First-principles data

We ran PET-OMat-S (machine-learned potential) on a neutral N(i) center in Sr4Ca3Au2 (space group C2/m, #12) (27-atom cell, from the pure elements) and found that its formation enthalpy is -1.52 eV.
When TiSnO4 (space group I41md) is calculated with DFT-PBEsol, the V/N is 11.3 Å^3/atom.